Calculated properties

## tetragonal LaO8V2Y (I-4m2), external pressure of 3 GPa
r2SCAN results
computed VBM–CBM gap: 3.39 eV